Simulation summary

Ge3 Si1 Yb4 (No. 25) | r2SCAN | CIE 1976 lightness: 67 | a* coordinate in CIELAB color space: -3 | yellowness (b*): -2 | CIE 1976 a,b chroma: 3
Mg4Pd5Sn intermetallic (No. 123) | r2SCAN | CIE 1976 lightness: 84 | a* coordinate in CIELAB color space: -1 | yellowness (b*): 20 | CIE 1976 a,b chroma: 20
BaIr2In3 intermetallic (No. 63) | r2SCAN | CIE 1976 lightness: 74 | a* coordinate in CIELAB color space: -1 | yellowness (b*): 10 | CIE 1976 a,b chroma: 10
platinum aluminum boride (Pt6Al2B) (No. 225) | r2SCAN | CIE 1976 lightness: 84 | a* coordinate in CIELAB color space: -3 | yellowness (b*): 5 | CIE 1976 a,b chroma: 6